Simulation summary

According to LAK, YCu4Al8 (I4/mmm) (r2SCAN-relaxed structure) has a resistivity–mean free path product for transport along a, constant-λ approximation of 18.1 ×10⁻¹⁶ Ω m², a resistivity–mean free path product for transport along c, constant-λ approximation of 16.9 ×10⁻¹⁶ Ω m² and a ρ0λ from the directionally averaged conductivity in the constant-mean-free-path approximation of 17.7 ×10⁻¹⁶ Ω m². According to r2SCAN + spin-orbit coupling, NaSnS2 (R-3m) (r2SCAN-relaxed structure) (remark: the lattice has imaginary phonons at 295 K in one or more functionals) has a resistivity–mean free path product for transport along a, constant-λ approximation of 16.6 ×10⁻¹⁶ Ω m², a resistivity–mean free path product for transport along c, constant-λ approximation of 40.2 ×10⁻¹⁶ Ω m² and a ρ0λ from the directionally averaged conductivity in the constant-mean-free-path approximation of 20.6 ×10⁻¹⁶ Ω m². According to HSE, LaPdTl (P-62m) (r2SCAN-relaxed structure) has a resistivity–mean free path product for transport along a, constant-λ approximation of 27.5 ×10⁻¹⁶ Ω m², a resistivity–mean free path product for transport along c, constant-λ approximation of 11.9 ×10⁻¹⁶ Ω m² and a ρ0λ from the directionally averaged conductivity in the constant-mean-free-path approximation of 19.1 ×10⁻¹⁶ Ω m². According to HSE, Li3Tl (Fm-3m) (r2SCAN-relaxed structure) has a ρλ at constant λ of 10.3 ×10⁻¹⁶ Ω m². At the LAK level, Ni2B (I4/mcm) (remark: not checked against measurements) shows a resistivity–mean free path product for transport along a, constant-λ approximation of 9.28 ×10⁻¹⁶ Ω m², a resistivity–mean free path product for transport along c, constant-λ approximation of 5.84 ×10⁻¹⁶ Ω m² and a product of bulk resistivity and electron mean free path, averaged over current directions, with constant mean free path of 7.76 ×10⁻¹⁶ Ω m². According to LAK, Y2MgGe2 (P4/mbm) (r2SCAN-relaxed structure) has a resistivity–mean free path product for transport along a, constant-λ approximation of 46.0 ×10⁻¹⁶ Ω m², a resistivity–mean free path product for transport along c, constant-λ approximation of 23.7 ×10⁻¹⁶ Ω m² and a ρ0λ from the directionally averaged conductivity in the constant-mean-free-path approximation of 35.0 ×10⁻¹⁶ Ω m². At the LAK level, half-Heusler MgNiSb (F-43m) (r2SCAN-relaxed structure) shows a ρλ at constant λ of 10.5 ×10⁻¹⁶ Ω m². At the r²SCAN level, body-centered cubic V (r2SCAN-relaxed structure) shows a ρλ at constant λ of 3.53 ×10⁻¹⁶ Ω m². At the LAK level, YNiSi (Pnma) (relaxed using the r2SCAN functional, b the shortest axis and c the longest) shows a resistivity–mean free path product for transport along a, constant-λ approximation of 23.4 ×10⁻¹⁶ Ω m², a ρ₀λ product along b (constant mean free path approximation) of 9.93 ×10⁻¹⁶ Ω m², a resistivity–mean free path product for transport along c, constant-λ approximation of 21.8 ×10⁻¹⁶ Ω m² and a ρ0λ from the directionally averaged conductivity in the constant-mean-free-path approximation of 15.9 ×10⁻¹⁶ Ω m². According to r2SCAN + spin-orbit coupling, LuAu2 (I4/mmm) (r2SCAN-relaxed structure) has a resistivity–mean free path product for transport along a, constant-λ approximation of 16.3 ×10⁻¹⁶ Ω m², a resistivity–mean free path product for transport along c, constant-λ approximation of 15.0 ×10⁻¹⁶ Ω m² and a ρ0λ from the directionally averaged conductivity in the constant-mean-free-path approximation of 15.8 ×10⁻¹⁶ Ω m². According to LAK, Ta2Se8I (I422) (r2SCAN-relaxed structure) (remark: without dispersion, so weakly bound layers or chains may lie too far apart) has a resistivity–mean free path product for transport along a, constant-λ approximation of 3370 ×10⁻¹⁶ Ω m², a resistivity–mean free path product for transport along c, constant-λ approximation of 40.3 ×10⁻¹⁶ Ω m² and a ρ0λ from the directionally averaged conductivity in the constant-mean-free-path approximation of 118 ×10⁻¹⁶ Ω m². According to GGA-PBEsol, NaAlSi (P4/nmm) (r2SCAN-relaxed structure) has a resistivity–mean free path product for transport along a, constant-λ approximation of 39.2 ×10⁻¹⁶ Ω m², a resistivity–mean free path product for transport along c, constant-λ approximation of 753 ×10⁻¹⁶ Ω m² and a ρ0λ from the directionally averaged conductivity in the constant-mean-free-path approximation of 57.3 ×10⁻¹⁶ Ω m². At the GGA-PBEsol level, LuSn2 (Cmcm) (after r2SCAN structural relaxation, unit cell with c < a < b) shows a resistivity–mean free path product for transport along a, constant-λ approximation of 15.8 ×10⁻¹⁶ Ω m², a ρ₀λ product along b (constant mean free path approximation) of 18.9 ×10⁻¹⁶ Ω m², a resistivity–mean free path product for transport along c, constant-λ approximation of 11.4 ×10⁻¹⁶ Ω m² and a ρ0λ from the directionally averaged conductivity in the constant-mean-free-path approximation of 14.7 ×10⁻¹⁶ Ω m². According to GGA-PBEsol, B19 Mg0.5Cd0.5 (relaxed using the r2SCAN functional, b the shortest axis and c the longest) has a resistivity–mean free path product for transport along a, constant-λ approximation of 11.8 ×10⁻¹⁶ Ω m², a ρ₀λ product along b (constant mean free path approximation) of 10.5 ×10⁻¹⁶ Ω m², a resistivity–mean free path product for transport along c, constant-λ approximation of 14.0 ×10⁻¹⁶ Ω m² and a ρ0λ from the directionally averaged conductivity in the constant-mean-free-path approximation of 11.9 ×10⁻¹⁶ Ω m². According to r2SCAN + spin-orbit coupling, SrPt5 (P6/mmm) (r2SCAN-relaxed structure) has a resistivity–mean free path product for transport along a, constant-λ approximation of 17.6 ×10⁻¹⁶ Ω m², a resistivity–mean free path product for transport along c, constant-λ approximation of 11.6 ×10⁻¹⁶ Ω m² and a ρ0λ from the directionally averaged conductivity in the constant-mean-free-path approximation of 15.0 ×10⁻¹⁶ Ω m². At the LAK level, NaHg2 (P6/mmm) (r2SCAN-relaxed structure) (remark: the lattice has imaginary phonons at 295 K in one or more functionals) shows a resistivity–mean free path product for transport along a, constant-λ approximation of 15.3 ×10⁻¹⁶ Ω m², a resistivity–mean free path product for transport along c, constant-λ approximation of 11.0 ×10⁻¹⁶ Ω m² and a ρ0λ from the directionally averaged conductivity in the constant-mean-free-path approximation of 13.5 ×10⁻¹⁶ Ω m². According to r²SCAN, Hf2SnC MAX phase (r2SCAN-relaxed structure) has a resistivity–mean free path product for transport along a, constant-λ approximation of 11.8 ×10⁻¹⁶ Ω m², a resistivity–mean free path product for transport along c, constant-λ approximation of 21.5 ×10⁻¹⁶ Ω m² and a ρ0λ from the directionally averaged conductivity in the constant-mean-free-path approximation of 13.9 ×10⁻¹⁶ Ω m². According to HSE, SrAu5 (P6/mmm) (r2SCAN-relaxed structure) has a resistivity–mean free path product for transport along a, constant-λ approximation of 17.2 ×10⁻¹⁶ Ω m², a resistivity–mean free path product for transport along c, constant-λ approximation of 8.87 ×10⁻¹⁶ Ω m² and a ρ0λ from the directionally averaged conductivity in the constant-mean-free-path approximation of 13.1 ×10⁻¹⁶ Ω m². According to r²SCAN, NbRh (P2/m) (remark: not checked against measurements; the phonons aren't converged; the lattice has imaginary phonons at 295 K in one or more functionals) has a ρxx λ along a in the constant-mean-free-path approximation of 6.75 ×10⁻¹⁶ Ω m², a product of resistivity and mean free path along the b axis, (ρλ)_yy, constant-λ model of 6.55 ×10⁻¹⁶ Ω m², a ρ·λ along zz, constant mean free path of 11.8 ×10⁻¹⁶ Ω m², a ρxz λ in the constant-mean-free-path approximation of -0.238 ×10⁻¹⁶ Ω m² and a product of bulk resistivity and electron mean free path, averaged over current directions, with constant mean free path of 7.77 ×10⁻¹⁶ Ω m². At the GGA-PBEsol level, Cu3Au-type Mg3In (r2SCAN-relaxed structure) shows a ρλ at constant λ of 9.03 ×10⁻¹⁶ Ω m². At the LAK level, rock-salt TiC (Fm-3m) (r2SCAN structure) shows a ρλ at constant λ of 23.0 ×10⁻¹⁶ Ω m². According to HSE, Heusler Ni2ZrIn (Fm-3m) (r2SCAN structure) has a ρλ at constant λ of 11.6 ×10⁻¹⁶ Ω m². According to r²SCAN, Pt2Si3 (P63/mmc) (r2SCAN-relaxed structure) has a resistivity–mean free path product for transport along a, constant-λ approximation of 11.6 ×10⁻¹⁶ Ω m², a resistivity–mean free path product for transport along c, constant-λ approximation of 18.6 ×10⁻¹⁶ Ω m² and a ρ0λ from the directionally averaged conductivity in the constant-mean-free-path approximation of 13.3 ×10⁻¹⁶ Ω m². At the TASK level, Fe2P-type Pd2Si (remark: not checked against measurements) shows a resistivity–mean free path product for transport along a, constant-λ approximation of 21.6 ×10⁻¹⁶ Ω m², a resistivity–mean free path product for transport along c, constant-λ approximation of 14.4 ×10⁻¹⁶ Ω m² and a product of bulk resistivity and electron mean free path, averaged over current directions, with constant mean free path of 18.5 ×10⁻¹⁶ Ω m². At the LAK level, LaOs2Si2 (I4/mmm) (remark: not checked against measurements) shows a resistivity–mean free path product for transport along a, constant-λ approximation of 22.4 ×10⁻¹⁶ Ω m², a resistivity–mean free path product for transport along c, constant-λ approximation of 10.1 ×10⁻¹⁶ Ω m² and a product of bulk resistivity and electron mean free path, averaged over current directions, with constant mean free path of 15.9 ×10⁻¹⁶ Ω m². At the GGA-PBEsol level, PdBe12 (I4/mmm) (r2SCAN-relaxed structure) shows a resistivity–mean free path product for transport along a, constant-λ approximation of 25.1 ×10⁻¹⁶ Ω m², a resistivity–mean free path product for transport along c, constant-λ approximation of 15.4 ×10⁻¹⁶ Ω m² and a ρ0λ from the directionally averaged conductivity in the constant-mean-free-path approximation of 20.8 ×10⁻¹⁶ Ω m². According to LAK, A15 Mo3Al (Pm-3n) (r2SCAN-relaxed structure) has a ρλ at constant λ of 14.0 ×10⁻¹⁶ Ω m². At the r2SCAN + spin-orbit coupling level, Hf2Ni3Si4 (Cmce) (r2SCAN-optimized geometry with lattice parameters a < c < b) shows a resistivity–mean free path product for transport along a, constant-λ approximation of 14.4 ×10⁻¹⁶ Ω m², a ρ₀λ product along b (constant mean free path approximation) of 38.1 ×10⁻¹⁶ Ω m², a resistivity–mean free path product for transport along c, constant-λ approximation of 19.5 ×10⁻¹⁶ Ω m² and a ρ0λ from the directionally averaged conductivity in the constant-mean-free-path approximation of 20.4 ×10⁻¹⁶ Ω m². According to GGA-PBEsol, CaCu (P21/m) (relaxed using the r2SCAN functional, b the shortest axis and c the longest) has a ρ0λ from the directionally averaged conductivity in the constant-mean-free-path approximation of 18.5 ×10⁻¹⁶ Ω m². According to GGA-PBEsol, Li2PdGa (F-43m) (remark: not checked against measurements) has a ρλ at constant λ of 8.16 ×10⁻¹⁶ Ω m². According to r²SCAN, HfPtSi (Pnma) (relaxed using the r2SCAN functional, b the shortest axis and c the longest) (remark: its Fermi surface is small, so slight doping could change this greatly) has a resistivity–mean free path product for transport along a, constant-λ approximation of 195 ×10⁻¹⁶ Ω m², a ρ₀λ product along b (constant mean free path approximation) of 111 ×10⁻¹⁶ Ω m², a resistivity–mean free path product for transport along c, constant-λ approximation of 199 ×10⁻¹⁶ Ω m² and a ρ0λ from the directionally averaged conductivity in the constant-mean-free-path approximation of 156 ×10⁻¹⁶ Ω m². According to r²SCAN, Bi7Cu4S12 (C2/m) (r2SCAN-optimized geometry with lattice parameters b < c < a) has a ρ0λ from the directionally averaged conductivity in the constant-mean-free-path approximation of 79.4 ×10⁻¹⁶ Ω m².